formula & system & theory & energy of the S = 0 state relative to the S = 1 state [kJ/mol] \\
\hline
gaseous V(acac)3 & from the crystal with space group P21/c & r2SCAN on an unrelaxed geometry taken from a crystal & 106 \\